Calculated properties

| Compound | Space group | Functional | Result | lab value |
|---|---|---|---|---|
| BiNbO4 (bismuth niobate) | P63, no. 173 | r2SCAN | E_form -2.13 eV/atom | - |
| copper tin sulfide (Cu3SnS4) | Pmn21, no. 31 | r2SCAN+rVV10 | calculated density 4.79 g/cc; atomisation energy per atom 3.95 eV/atom; density of states at the Fermi level 0.423 per eV per atom | Cu3SnS4 (kuramite, I-42m): density = 4.56 g/cm³ |